isolated neutral Mg–Tl atom pair, lowest electronic state found, classical scattering by the repulsive part of the potential, by centre-of-mass energy | scalar-relativistic LDA (remark: not checked against measurements) | momentum-transport cross section for collisions at 100 eV 4.04 Å² | momentum-transport cross section for collisions at 300 eV 2.46 Å² | momentum-transport cross section for collisions at 1000 eV 1.26 Å² | momentum-transport cross section for collisions at 3000 eV 0.628 Å²
gaseous Ga(NHMe), name: (methylamido)gallium | B2GP-PLYP-D3(BJ)//ωB97X-D3(BJ) | vertical ionisation energy (VIE) 8.51 eV
amorphous Si3N4 with 4.3 F and 4.3 NH per nm², with adsorbed HF, coverage 0.86 per nm², intact | r2SCAN+rVV10 (remark: one small patch, and a learned potential made the glass; the surface is metastable, as it has a lower form) | energy cost of deforming the surface to its adsorbed geometry 0.08 eV | ΔE_def of the adsorbate 0.06 eV | interaction energy (E_int) of the distorted fragments, adsorbate and surface -0.76 eV | nonlocal dispersion contribution to the adsorption energy -0.09 eV | change in vibrational zero-point energy (ZPE) due to adsorption 0.07 eV | highest harmonic vibrational frequency of the adsorbate 3071 cm^-1
a-InGaZnO4 obtained at a quenching rate of 270 K ps⁻¹, Zn atom (bonded to 4 O; 3.15 Å from the defect) at interstitial H (charge +1; as a hydroxyl; nearest metals In at 2.7 Å, Zn at 2.8 Å, In at 2.8 Å, In at 3.1 Å and In at 3.1 Å) | DFT (r2SCAN) (remark: not checked against measurements; a learned potential made the glass; includes a lasting rearrangement of the glass; without the cell's charged background, about 0.2 eV higher per unit of positive charge; with the core hole its sign may differ) | initial-state Zn 1s core-level binding energy shift relative to the Zn average in the defect-free film 0.14 eV | initial-state Zn 1s core-level binding energy shift relative to the same atom in the defect-free structure -0.21 eV
product-side complex on the gas-phase ligand-exchange pathway from MoO2I2 + Zn(C2H5)2 to MoO2(C2H5)I + Zn(C2H5)I, singlet | ωB97M-V//ωB97X-D3(BJ) (remark: not checked against measurements) | relative enthalpy at 298 K (vs. separated reactants) -105.9 kJ/mol
amorphous oxide of In and Ga in the atomic ratio 3:1, O atom (neighbours In at 2.04 Å (which has 5 O), In at 2.11 Å (6 O), In at 2.12 Å (6 O); 2.55 Å from the defect) at an O vacancy holding one H (charge -1; as H on metal; the missing O was bonded to 1 In and 2 Ga; nearest metals Ga at 1.7 Å, Ga at 1.9 Å, In at 2.0 Å, In at 3.2 Å and Ga at 3.2 Å) | LAK on r2SCAN geometries (remark: such values missed their lab check; a learned potential made the glass; it may ionize in a larger cell; metals trap two of the electrons, and in HSE06 such forms are almost never as stable as charge +1) | ¹⁷O quadrupolar coupling constant C_Q 2.66 MHz | quadrupolar asymmetry 0.45
gaseous MoCp2(OMe)2, name: bis(cyclopentadienyl)dimethoxomolybdenum | ωB97M-V//ωB97X-D3(BJ) | E(triplet) − E(singlet) 0.49 eV
gaseous V(NH2)2, name: diamidovanadium | ωB97M-V//ωB97X-D3(BJ) (remark: not checked against measurements; spin-contaminated) | electron affinity (vertical) 0.24 eV
amorphous phase of In-Ga-Zn-O with 1:1:2 cation stoichiometry, Zn atom (bonded to 5 O; 3.86 Å from the defect) at interstitial H (charge -1; as a hydroxyl; nearest metals Zn at 2.3 Å, Zn at 2.5 Å, Zn at 2.6 Å, In at 2.9 Å and Zn at 2.9 Å) | DFT (r2SCAN) (remark: such values missed their lab check; a learned potential made the glass; it may ionize in a larger cell; metals trap two of the electrons, and in HSE06 such forms are almost never as stable as charge +1; includes a lasting rearrangement of the glass) | zinc-67 quadrupolar coupling C_Q 26.9 MHz | quadrupolar asymmetry 0.34
Si-doped Σ5 (310)[001] symmetric tilt grain boundary of bcc Mo, one solute atom per 0.78 nm² | RPBE (remark: only its sign in r2SCAN was checked against measurements) | solute-induced change in the work of separation per solute atom in the Rice-Wang model, lowest-energy site on either fracture surface (negative = embrittling) -0.95 eV
GaN, layered hexagonal structure, planar layers (constrained), stress-free | HSE06 on r2SCAN+rVV10 geometries (remark: not checked against measurements) | valence band offset relative to the wurtzite phase (anion-aligned) 0.49 eV | ΔCBM vs. wurtzite, anion alignment -0.02 eV
interstitial C solute at the [001] Σ5 (210) symmetric tilt grain boundary in C1 NiSi2, one solute atom per 1.30 nm² | DFT-PBEsol (remark: not checked against measurements; the cut leaves faces that lie above the crystal's plain ones) | solute-induced change in the work of separation per solute atom in the Rice-Wang model, lowest-energy site on either fracture surface (negative = embrittling) 0.24 eV
RbCu4Se3 (space group P4/mmm), r2SCAN structure | HSE06 + Boltzmann transport with a constant mean free path (remark: not checked against measurements) | [ρ(B) − ρ(0)]/ρ(0) (orbital, B ⊥ J, mean of three axes, Bλ = 100 T nm) 0.59 % | [ρ(B) − ρ(0)]/ρ(0) (orbital, B ⊥ J, mean of three axes, Bλ = 1000 T nm) 28 % | three-axis-averaged longitudinal orbital magnetoresistance at Bλ = 100 T·nm 0.15 % | three-axis-averaged longitudinal orbital magnetoresistance at Bλ = 1000 T·nm 2.0 %
gaseous SiFI, name: fluoroiodosilylene | ωB97M-V//ωB97X-D3(BJ) | positive-ion energy change on relaxing from the neutral's geometry -0.22 eV | E(anion//anion) − E(anion//neutral) -0.25 eV
breaking of the Si–O bond in the SiO2 model compound Si(OSiH3)F2-OSiH3 by HF combined with ethanoic acid under aqueous conditions, 3 further explicit waters, etchant at 1 mol/L, its parts already together, associative path | LC-ωPBE-D3(BJ)/SMD//B3LYP-D4 (remark: this method missed its lab check; in ωB97M-V/SMD it lies below a neighboring minimum, so is no barrier from that side) | Gibbs free energy of TS2 (Si–O bond cleavage with H transfer) relative to the separated reactants at 25 °C 41.3 kJ/mol
the reaction Co(iPr-amd)* → Co(CH3CH(CH2)NC(CH3)NCH(CH3)CH3)* + H* on Co(0001), iPr-amd: N,N'-diisopropylacetamidinate | harmonic transition-state theory on rev-vdW-DF2 (remark: this method missed its lab check on barriers) | log10 of the forward rate coefficient in s⁻¹ at 200 °C 5.3 | log10 of the forward rate coefficient in s⁻¹ at 300 °C 6.7 | log10 of the forward rate coefficient in s⁻¹ at 400 °C 7.7 | log10 of the reverse rate constant in s⁻¹ at 300 °C, per site at unit coverages 5.2